Simulation summary

transition-state theory on rev-vdW-DF2//r2SCAN+rVV10 predicts that the reaction O-AlMe2* + iPrOH → O-AlMe(OiPr)* + CH4 (co-reactant's ligand exchange; following O-H* + AlMe3 → O-AlMe2* + CH4; the grafted Al is bonded to one O and one OH of the surface) on α-cristobalite SiO<sub>2</sub>(101) slab with 4.9 single Si–OH groups per square nanometer of surface (lateral cell size 1.63 nm²) (remark: r2SCAN+rVV10 missed its lab check on barriers) has a log10 of the rate constant (s⁻¹) for reaction from the adsorbed state at 100 °C of 3.3, a log10 of the rate constant (s⁻¹) for reaction from the adsorbed state at 200 °C of 5.3, a log10 of the rate constant (s⁻¹) for reaction from the adsorbed state at 300 °C of 6.6 and a log10 of the rate constant (s⁻¹) for reaction from the adsorbed state at 400 °C of 7.6.